DFT results

## (11-20) LaZnSi surface (space group P63/mmc, #194), slab thickness = 6.3 Å
BLYP results
average DOS within approximately ±0.2 eV of the Fermi level: 0.700 states/eV per atom

## SrRh6Ge3Si (space group P-6m2, #187), neutral C at an interstitial site, 33-atom supercell, referenced to the pure elements
r2SCAN results
defect formation enthalpy ΔH_f: 2.08 eV